Q: What does r²SCAN+U give for rhombohedral CrCuNi2O6 (space group #146)?
A: The volume is 9.4 Å³ per atom.

Q: What does r²SCAN+U give for triclinic Mn9Ni3O16 (space group #1)?
A: The volume is 10.8 Å³ per atom.

Q: What does r2SCAN meta-GGA give for hexagonal GaN2Sc2V (space group #194)?
A: The volume is 13.3 Å³ per atom.

Task: estimate the r2SCAN meta-GGA result for orthorhombic Ge4HfMnNiZn2 (space group #63).
Answer: volume 15.5 Å³ per atom